Compound  Symmetry  Method  Remark  Result
rhombohedral silver bromide (AgBr₃)  R-3m, rhombohedral  GFN1-xTB (tight binding)  -  minimum optical phonon frequency ω_min at the Γ point (imaginary modes negative) 60.16 cm^-1
monoclinic ZrSeTe  C2/m, monoclinic  HSE06  doubtful: it includes the strain energy of another functional's geometry  formation enthalpy -1.3 eV per atom
tetragonal Mg-Y-La compound Mg₃Y₂La  P4/mmm, tetragonal  MACE-MPA-0 (machine-learned potential)  -  mean atomic volume 29 Å³/atom
tetragonal cesium potassium sodium sulfide (CsKNa₂S₂)  P4mm, tetragonal  MS0  -  effective mass of electrons 0.33 m₀
SrS3  Aea2  PBEsol  -  formation enthalpy -1.1 eV per atom
Sc2HfIr3  P2/m  rev-vdW-DF2  -  DOS within ~0.4 eV of EF 0.431 states/eV per atom
V2NbSb  Ama2  SevenNet-0 (machine-learned potential)  -  bulk modulus B 137 GPa
monoclinic SrAsH  P2₁/m, monoclinic  PBEsol+SOC  -  formation enthalpy -0.7 eV per atom